{"formula": "amorphous SiO2 with 4.1 OH per nm²", "case": "band of the bend of OH bonded to Si (mixed with the motion of the slab's own bonds; Si-O stretch of OH bonded to Si; the 2nd highest in wavenumber of 3 such; one mode per cell) at the reacting site before the step O-H* + Si(nPr)(OMe)3 → O-Si(OMe)3* + C3H8, 1.5 nm² cell", "xc": "PBEsol", "remark": "not checked against measurements; one small patch, and a learned potential made the glass; less sure, as it couples to atoms that were held; rough, from few k-points", "IIR per cell (in-plane, x + y) [km/mol]": 190}